We ran r2SCAN+rVV10 on the reaction As(CH3)3(g) → As(CH3)2* + CH3* (dissociative adsorption; As(CH3)2 goes to the As atom and CH3 to the Al atom) at two bonded surface atoms (bare Al and bare As) on clean (110) AlAs (1.36 nm² cell) and found that its length of the new As-As bond in the product is 2.46 Å and its d(C–Al) of the new bond in the product is 1.96 Å.
When the reaction 1/2 S2(g) → S(surface) on S/Si(100), coverage 10.2 S nm⁻², adsorbed on the clean p(2×2) buckled-dimer reconstruction (1.18 nm² cell) is calculated with r2SCAN+rVV10 (remark: this method missed its lab check on metals; a rebuilt layer, which a real surface needn't reach), the mean energy change of the reaction on going from zero to this coverage is -2.29 eV and the mean energy of reaction for raising the coverage from 6.8 per nm² to this value is -1.86 eV.
When a neutral Si atom on Al's site in clean AlSb (110) facet (1.61 nm² cell) is calculated with RPBE//r2SCAN+rVV10 (remark: r2SCAN+rVV10 missed its lab check; its electronic state is in doubt), the segregation energy from the 6th to the 2nd atomic layer, negative if favorable is -0.32 eV.
When a tetragonal P4mm BaTiO3(001) ferroelectric capacitor with Pt(001) electrodes under short-circuit boundary conditions (17 cation planes thick, ending in TiO2, fcc Pt strained to fit the film, abrupt single-domain model, with Nb in place of all the outermost cations at its top interface, polarized toward the top interface, at the interface that the polarization points away from) is calculated with r2SCAN+rVV10 (remark: not checked against measurements), the interlayer spacing between the last cation layer of the film and the first electrode layer is 2.17 Å, the vertical buckling in the electrode's terminating layer at the interface is 0.02 Å, the QTAIM charge per unit area on the closer half of the electrode is 0.48 e/nm², the mean Bader charge q_Bader of the film's outermost O is -1.14 e and the Δz_max of the film's O beyond its outermost cations is 0.06 Å.
When Al(CH3)2 adsorbed on Al-terminated RuAl(100) precovered with 1.9 chd per nm² (1.61 nm² cell, chd: 1,3-cyclohexadiene) is calculated with optB88-vdW//rev-vdW-DF2 (remark: the same calculation in rev-vdW-DF2 missed its lab check on clean surfaces; the program warned about an electronic state; the clean surface's cell may differ in width), the adsorption energy relative to that on the clean surface (positive = destabilized) is -0.26 eV.
When the complex formed by an interstitial N atom and a Ti-for-Hf substitution in baddeleyite-type hafnium oxide (net spin 0 μB at charge -1 and 1 μB at charge -2, in a metastable form at charge -2) is calculated with HISS (remark: one charge is never the lowest (negative U); one vibration describes it poorly; the host also self-traps holes; such values missed their lab check), the emission linewidth at 0 K for hole capture by the -2 charge state is 0.44 eV.
We ran DFT (PBEsol) on TiSi2 (Strukturbericht C54), (131) twin boundary, Co on Si site (one solute atom per 0.73 nm², with a the shortest axis and c the longest) (remark: not checked against measurements) and found that its minimum segregation energy over all sites, relative to a substitutional site in bulk TiSi2 (negative if bound) is -1.48 eV.
We ran HSE06-D3//r2SCAN+rVV10 on Si(OEt)4 adsorbed on Si0.5Ge0.5(100), with OH on each dimer's Si and H on its Ge, on alternate sides of the row (coverage 0.82 per nm², intact) (remark: not checked against measurements; one random arrangement of the alloy) and found that its ΔE_ads (negative means binding) is -1.09 eV.
We ran r2SCAN (VASP) on interstitial oxygen at an intrinsic stacking fault on the (111) plane of gold in Fm-3m (relative to its lowest site in the bulk) (remark: not checked against measurements) and found that its relative energy of the site adjacent to 6 gold atoms at a distance of 0.0 Å from the middle of the fault is 0.061 eV, its relative energy of the site adjacent to 4 gold atoms at a distance of 0.8 Å from the middle of the fault is 0.063 eV, its relative energy of the site adjacent to 4 gold atoms at a distance of 3.0 Å from the middle of the fault is -0.016 eV, its relative energy of the site adjacent to 4 gold atoms at a distance of 4.2 Å from the middle of the fault is 0.000 eV and its relative energy of the site adjacent to 6 gold atoms at a distance of 11.9 Å from the middle of the fault is 0.499 eV.
We ran r2SCAN+rVV10//rev-vdW-DF2 on NH2NH adsorbed on Rh(111) precovered with 1.3 (Cp) per nm² (1.57 nm² cell) (remark: the same calculation in rev-vdW-DF2 missed its lab check on clean surfaces; the slab's lower magnetic state isn't used; the clean surface's cell may differ in width) and found that its adsorption energy relative to that on the clean surface (positive = destabilized) is 0.24 eV.
We ran harmonic transition-state theory on RPBE//rev-vdW-DF2 on *SiH3CH3 decomposition to *CH3 + *SiH3 over the Si-terminated (110) facet of Mo3Si already covered by 8.9 Cl adatoms per nm² (1.35 nm² cell) (remark: the layer rearranges into a higher form than its reference, and a lower one may exist) and found that its base-10 logarithm of the forward reaction rate constant in s⁻¹ at 200 °C is -37.4, its base-10 logarithm of the forward reaction rate constant in s⁻¹ at 300 °C is -29.3, its base-10 logarithm of the forward reaction rate constant in s⁻¹ at 400 °C is -23.6, its log10 of the backward rate constant in site⁻¹ s⁻¹ at 300 °C and unit coverages is 0.7 and its log10 of the reactive uptake coefficient at 300 °C, excluding site blocking by the layer is -44.8.
We ran r2SCAN with HSE06 band edges on a Nb-for-Ca substitution in alpha-calcium fluoride (in the growth that favours it most, with chemical potentials relative to the elements of 0 eV for Nb and -4.25 eV for Ca) (remark: not checked against measurements) and found that its formation energy in the +2 charge state with the Fermi level at the valence band maximum is -9.77 eV, its formation energy in the +1 charge state with the Fermi level at the valence band maximum is -5.34 eV, its formation energy in the 0 charge state with the Fermi level at the valence band maximum is 2.72 eV, its formation energy in the -1 charge state with the Fermi level at the valence band maximum is 11.74 eV and its formation energy for E_F in the middle of the band gap is -0.62 eV.
When an In atom (bonded to 6 O at 2.11 to 2.34 Å) in amorphous In-Ga-Zn-O (In:Ga:Zn = 5:1:3) (defect-free, quenched sample 5) is calculated with LAK on r2SCAN geometries (remark: such values missed their lab check, which had only other elements; a learned potential made the glass), the ¹¹⁵In nuclear quadrupole coupling constant (C_Q) is -113 MHz.
When a Si atom (bonded to 4 O) of intact adsorbed Si(OEt)4 on amorphous Al2O3 bearing 7.2 OH groups per square nanometer (coverage 0.45 per nm²) is calculated with PBEsol ΔSCF on r2SCAN+rVV10 geometries (remark: its lab check passed, but had no case like this; one small patch, and a learned potential made the glass; the surface is metastable, as it has a lower form), the binding energy E_b of the silicon 2p3/2 level with respect to the vacuum level of the surface without adsorbates (calibrated to one measured line) is 108.08 eV.
We ran PW6B95-D3(BJ)//ωB97X-D3(BJ) on the gas-phase ligand exchange Ru(CH3)Cp(CO)2 + Al(CH3)3 → Ru(CH3)2(CO)2 + Al(CH3)2Cp (remark: not checked against measurements) and found that its ΔH_r(T = 298 K) is 196.2 kJ mol⁻¹.
We ran ωB97M-V//ωB97X-D3(BJ) on gaseous Cr(C2Me2)(CO)4 (name: (2-butyne)tetracarbonylchromium) (remark: not checked against measurements) and found that its vertical ionization energy is 7.48 eV, its vertical EA is 0.44 eV, its adiabatic electron affinity EA_ad is 0.87 eV and its anion VDE is 1.40 eV.
When the reaction HCOOH* → COOH* + H* on Mo(110) precovered with 1.7 C6H6 per nm² (1.75 nm² cell) is calculated with r2SCAN+rVV10//rev-vdW-DF2 (remark: not checked against measurements), the energy of reaction with all species adsorbed separately is -0.54 eV.
When a neutral Te atom on Si's site in clean P-terminated Si(001)-(2×1) (2.36 nm² cell) is calculated with HSE06-D3(BJ)//r2SCAN+rVV10 (remark: r2SCAN+rVV10 missed its lab check; its electronic state is in doubt), the E_seg(9→3), inter-row site, negative = favourable is -0.32 eV and the energy of the atom in the fourth layer under a dimer row relative to the ninth layer is -0.05 eV.
When the complex formed by a P-for-C substitution and a Mg-for-Si substitution in 4H-silicon carbide (4H polytype, charge +2, spin 3/2, on the quasi-cubic site of C and the quasi-cubic site of Si, about C3v symmetry, nucleus: C with 4 Si at 1.85 to 1.89 Å, 2.97 Å from the atom with the most spin, mean of 6 alike) is calculated with r2SCAN on HSE06 geometries, the atomic spin population (Voronoi partitioning) is 0.023 electrons.
We ran transition-state theory on r2SCAN+rVV10 on a single Fe adatom on bare CoSi2(111), ending in a Si-Co-Si trilayer (remark: this method missed its lab check on barriers) and found that its Γ_hop per path in the easiest direction at 25 °C is 2.8e-17 s⁻¹, its Γ_hop per path in the easiest direction at 100 °C is 2.4e-11 s⁻¹, its Γ_hop per path in the easiest direction at 250 °C is 0.00014 s⁻¹ and its Γ_hop per path in the easiest direction at 400 °C is 0.78 s⁻¹.
When an O vacancy with added NH near the a-La2O3/a-SiO2 interface (0.5 Å into the amorphous La2O3 from interface 1) is calculated with HISS (remark: one site in one model; a nearby site is lower; a lower state of another sort isn't counted; a lower structure may be missing; the passivant doesn't stay bonded at the defect; its depth differs with its charge; not checked against measurements), the binding energy of NH at the defect relative to a free NH radical (positive if bound), same charge +2 before and after is 5.97 eV.
When the reaction Sc(Me-amd)Cp2* + H* → ScCp2* + HMe-amd* on Al/Sc-terminated Al3Sc(111) precovered with 6.9 H per nm² (2.03 nm² cell, HMe-amd: N,N'-dimethylacetamidine, Me-amd: N,N'-dimethylacetamidinate) is calculated with rev-vdW-DF2 (remark: this method missed its lab check on clean surfaces' barriers; the layer rearranges into a higher form than its reference, and a lower one may exist; the search may have missed a lower arrangement of the layer; only an estimate, as no saddle converged; the clean surface's cell may differ in width; the clean surface's value is doubtful), the E_TS(covered) − E_TS(clean), both relative to the gas phase is 0.32 eV.
When a Si atom (bonded to 1 O at 1.70 Å, 1 Si at 2.42 Å and 1 Ge at 2.47 Å; 0.0 Å from the defect's centre; at the Si0.5Ge0.5/SiO2 interface at the channel's lower face) at a Si dangling bond (backed by one Ge, one O and one Si) (charge -1; at the Si0.5Ge0.5/SiO2 interface at the channel's lower face) in a stack of HfO2/SiO2 on Si0.5Ge0.5(001) pseudomorphically strained to Si is calculated with HSE06 ΔSCF (remark: atoms' shifts narrowly missed their lab check; one small model of the interface; the alloy is an ordered stand-in; the frozen core made Si's shifts 12% too large in test molecules), the Si 2p core-level shift relative to the mean binding energy inside defect-free Si0.5Ge0.5 is -0.50 eV.
When an H interstitial near the Al2O3/In0.5Ga0.5As(110) interface (8.0 Å into the In0.5Ga0.5As from interface 2, the lower (110) face of In0.5Ga0.5As against Al2O3, bonded to 1 As at charge +1, bonded to 1 Ga at charge -1, Fermi level at the VBM of In0.5Ga0.5As, against H2 molecules) is calculated with r2SCAN meta-GGA (remark: one site in one model; not checked against measurements), the formation energy for a defect charge of 0 is 1.64 eV.
When the protolytic elimination of H2 from SiH2FN(CH3)2 + HF to form SiHF2N(CH3)2 in the gas phase is calculated with CCSD(T)//ωB97X-D3(BJ) (remark: the same calculation in ωB97M-V missed its lab check on activation energies), the 298 K activation enthalpy for the singlet channel measured from the separated-reactant asymptote is 110.1 kJ mol⁻¹.
When the Ruddlesden-Popper phase Ba4Zr3O10 ((001) film at +2% biaxial strain, space group Cmce) is calculated with HSE06 on r2SCAN+rVV10 geometries (remark: not checked against measurements), the calculated band gap E_g is 4.6 eV.
When Zr(NEtMe)4 adsorbed on a free monolayer of h-BN (coverage 0.74 per nm², intact) is calculated with ωB97M-V//r2SCAN+rVV10 (remark: not checked against measurements), the ΔE_ads (negative means binding) is -0.97 eV.
When Sc_Al in NiAl(100) (Al-terminated, top-plane site) is calculated with rev-vdW-DF2, the Sc height above the topmost atoms of the clean surface is 0.48 Å, the off-site displacement of Sc is 0.48 Å, the r(Sc–nearest Ni) is 2.70 Å, the r(Sc–nearest Al) is 2.98 Å, the net Bader charge of Sc is 1.32 e and the Δr_max (host atoms) is 0.08 Å.
We ran r2SCAN meta-GGA on Cr at the (11-21)[1-100] symmetric tilt grain boundary in hcp Ru (one solute atom per 0.84 nm²) (remark: not checked against measurements; the host has moments that may be an artifact) and found that its segregation energy to the free surface, referenced to a substitutional solute in bulk Ru, most favourable site on either fracture surface (negative favours segregation) is -0.69 eV.
When a gain peak (mostly the symmetric N-H stretch of weakly hydrogen-bonded NH2 bonded to Ga and Hf) in the infrared difference spectrum (after less before, reacting groups only, field normal to the surface, 20 cm-1 line width) of the step N-H* + HfCl4 → N-HfCl3* + HCl on GaN(10-10) with 1 ML NH2 atop surface Ga and 1 ML H atop surface N (one per site) (1.0 nm² cell) is calculated with r2SCAN+rVV10 (remark: not checked against measurements; the product may have lower forms), the gain in integrated IR intensity per cell, taken as that of one line of matching height is 1.2 km/mol.
When the first transition state in the aqueous cleavage of the In-O bond of In(OH)2(H2O)-OSn(OH)3 (a cluster model of an oxide of In, Ga, Zn or Sn, such as IGZO or ITO) by F⁻ (3 further explicit waters, etchant at 1 mol/L, a path on which the metal first binds the new group; at this point: In-F forms) is calculated with ωB97M-V/SMD//B3LYP-D4, the forming-bond In–F Wiberg index is 0.10.
We ran PBE0-D3(BJ)//ωB97X-D3(BJ) on the gas-phase abstraction Sc(N(CH3)2)3 + CH3 → Sc(CH3NCH2)(N(CH3)2)2 + CH4 (remark: the same calculation in ωB97M-V missed its lab check on transition metals' reaction enthalpies) and found that its ΔH_r(T = 298 K) is -97.9 kJ mol⁻¹.